DFT results

Calculations on Ag2GaScS4 [I-4] with PBEsol yield an energy of formation of -0.81 eV/atom.
Calculations on MgZnBe2Se4 [I-4] with r2SCAN+D3(BJ)-ATM yield an energy of formation of -1.01 eV/atom.
Calculations on orthorhombic NiAu$_{2}$Ga [Pmmm] with HSE06 yield an energy of formation of 0.00 eV/atom.
Calculations on monoclinic Zn$_{3}$Sb$_{6}$Se$_{2}$S [Cm] with rVV10 (remark: doubtful: it relaxed to a cell whose proportions differ from the given one's by over 8%) yield an energy of formation of -0.25 eV/atom.
With OFR2, we obtain for monoclinic Zn$_{2}$Pb$_{2}$SeS$_{3}$ [Pm] an energy of formation of -0.68 eV/atom.
Calculations on cubic Nb$_{2}$VW [Fm$\bar{3}$m] with PET-OMat-S (machine-learned potential) yield an energy of formation of 0.02 eV/atom.
With r2SCAN, we obtain for orthorhombic ScIn$_{2}$Ga$_{2}$N$_{5}$ [Imm2] an energy of formation of -0.61 eV/atom.
Calculations on TaNb2Au6Ga3 [Cmmm] with HSE06 yield an energy of formation of -0.11 eV/atom.
Calculations on cubic HfIn$_{3}$N$_{4}$ [Pm$\bar{3}$m] with HSE06 yield an energy of formation of -0.07 eV/atom.
With HSE06, we obtain for tetragonal HfPdZnSi$_{2}$ [I$\bar{4}$m2] an energy of formation of -0.54 eV/atom.
With HSE06, we obtain for tetragonal VRh$_{2}$Ir [P4/mmm] (remark: doubtful: it includes the strain energy of another functional's geometry) an energy of formation of -0.53 eV/atom.
Calculations on In2CO [R-3m] with r2SCAN yield an energy of formation of -0.19 eV/atom.
Calculations on Ni4Ag [R-3m] with r2SCAN yield an energy of formation of 0.19 eV/atom.
With r2SCAN, we obtain for triclinic RbScZnBrCl$_{5}$ [P1] an energy of formation of -2.02 eV/atom.
With HSE06, we obtain for V2Sn [I4/mmm] an energy of formation of -0.15 eV/atom.
With r2SCAN+D3(BJ), we obtain for tetragonal Li$_{2}$TlAsO$_{4}$ [I$\bar{4}$2m] an energy of formation of -1.67 eV/atom.
With HSE06, we obtain for trigonal BeZn$_{2}$S$_{3}$ [P3m1] an energy of formation of -0.97 eV/atom.
With SOGGA, we obtain for Cu2Al2SeS3 [C2] an energy of formation of -0.72 eV/atom.
With MACE-MPA-0 (machine-learned potential), we obtain for orthorhombic Nb$_{3}$CN$_{2}$ [Amm2] an energy of formation of -0.66 eV/atom.
Calculations on Hg3MgS2Se2 [Cmm2] with LDA yield an energy of formation of -0.49 eV/atom.
Calculations on MgCd2HgO4 [Cmmm] with WC yield an energy of formation of -1.40 eV/atom.
With r2SCAN+rVV10, we obtain for TiNi2As2 [P-3m1] an energy of formation of -0.56 eV/atom.
Calculations on TiMo2SiC4 [P3m1] with BEEF-vdW yield an energy of formation of 0.16 eV/atom.
Calculations on Zn2BC2 [I4/mmm] with PET-OMat-S (machine-learned potential) yield an energy of formation of 0.71 eV/atom.